Calculated properties

Ag1 Ga1 S2 (P-4m2, no. 115) by DFT (PBEsol) => elastic constant C13 65.60 GPa, elastic constant C33 105.1 GPa, elastic constant C44 29.20 GPa, Poisson's ratio (Hill average) 0.364, longitudinal speed of sound in a polycrystal 4.671 km/s, transverse speed of sound in a polycrystal 2.157 km/s; vs measured: Ag1 Ga1 S2 (I-42d): Poisson's ratio 0.37
ZrTaMo2S8 (Pmm2), -1% biaxial strain in the (010) plane by r²SCAN+rVV10 => lattice constant a 3.268 Å, lattice constant b 12.31 Å, lattice constant c 5.712 Å, density 5.208 g/cm³, mean distance to the nearest neighbour 2.432 Å, shortest distance from Zr to its first shell of neighbours 2.498 Å
CrFeB4 (P6/mmm) by HSE06 hybrid DFT (remark: doubtful: it relaxed to a cell whose proportions differ from the given one's by over 8%) => formation energy -0.1 eV/atom
Cr1 Hf1 N1 (P4/nmm, no. 129) by DFT (PBEsol) => density of states within about 0.2 eV of the Fermi level 0.529 states/eV per atom
V3Ni (Pm-3n), -1% uniaxial strain along [111] by MEAM (force field) => volume 13 Å³/atom
15R-SiC (R3m, no. 160), under uniaxial strain of +0.8% in the [1-100] direction by r2SCAN meta-GGA => lattice constant a 3.095 Å, lattice constant c 37.74 Å, density 3.206 g/cm³, mean distance to the nearest neighbour 1.887 Å, shortest distance from C to its first shell of neighbours 1.886 Å, longest distance from C to its first shell of neighbours 1.894 Å; vs measured: unstrained SiC (15R, R3m): a = 3.08, c = 37.801 Å, density 3.21 g/cm³
Al2 Co1 Hf1 Ir2 Ti2 (P-4m2, no. 115) by r2SCAN meta-GGA => volume 15 Å³/atom
Ca1 Ge1 Zn1 (P63/mmc, no. 194) by OFR2 => density of states within about 0.2 eV of the Fermi level 0.214 states/eV per atom
Cu3 Ti2 (P4/nmm, no. 129), under biaxial strain of +3.6% in the (001) plane, other dimensions fixed by r2SCAN meta-GGA => mean distance to the nearest neighbour 2.640 Å, shortest distance from Cu to its first shell of neighbours 2.607 Å, longest distance from Cu to its first shell of neighbours 3.230 Å
Au8 Li1 (I4/mmm, no. 139) by DFT-LDA (remark: without LO-TO splitting) => highest zone-center phonon frequency 347 cm-1
Sn3 Tl1 Y12 (P4/mmm, no. 123) by r²SCAN-L => calculated band gap 0.0 eV
Cu6 Lu1 N8 (Fm-3m, no. 225), at the lattice parameters of LuCu6O8 by PBEsol+DMFT => largest lasting moment of a d shell in the paramagnet 0.027 μB, largest instantaneous moment of a d shell 0.639 μB, mass enhancement of the quasiparticles 1.013
SrPd2CdAl (I-4m2) by PET-OMat-S (machine-learned potential) (remark: without LO-TO splitting) => highest zone-center phonon frequency 197 cm-1
Cu4 Ni3 Rh1 (I4/mmm, no. 139), under 5 GPa pressure by MACE-MPA-0 (machine-learned potential) => volume 12 Å³/atom
Ag1 C2 Cs1 (P42/mmc, no. 131) by r2SCAN meta-GGA => formation energy 0.3 eV/atom
Cu1 In1 Se2 (R-3m, no. 166), (0001) in-plane biaxial strain of -1.5% by r2SCAN meta-GGA => calculated band gap 0.0 eV; vs measured: unstrained Cu1 In1 Se2 (phase not stated): band gap 1.03 eV (single crystal, listed with 7.7 K photoluminescence data)